Computed values

Formula	Space group	Theory	Result
monoclinic Zn3AsCl2I	Pm	PBEsol+D3(BJ)	directionally averaged hole effective mass (harmonic mean) 0.292 m₀
delta-Al3Ni2	-	MEAM (force field)	frequency of the lowest Γ-point optical mode (negative values denote imaginary frequencies) 202.0 1/cm
orthorhombic Ga2AlNP2	Imm2	DFT-LDA	volume 16.2 Å^3/atom
tetragonal RhCd2	P4/mmm	DFT-LDA	electronic density of states near the Fermi level (within about 0.4 eV) 0.369 states/eV per atom